According to rev-vdW-DF2//r2SCAN+rVV10, the reaction O-H* + GeCl4 → O-GeCl3* + HCl on SiO2 (amorphous, dried, strained exposed Si, 1.4 free OH/nm²) (1.45 nm² cell) (remark: r2SCAN+rVV10 missed its lab check on barriers; one patch of a glass that a learned potential made; the slab has a lower form) has an activation energy from the adsorbed state of 1.08 eV and an apparent activation energy relative to the separated reactants of 0.60 eV.

According to r2SCAN+rVV10, the reaction Ge2H6(g) → Ge2H5* + H* (dissociative adsorption) at two neighbouring rebonded atoms at a step's foot (bare Si and bare Si) on clean stepped Si(001)-2×1 with rebonded SB steps (4.73 nm² cell) (remark: this method missed its lab check on barriers; other bonds change too; the steps were kept buckled, though a level form with spins is lower in some methods) has an activation barrier relative to the adsorbed state of 0.18 eV.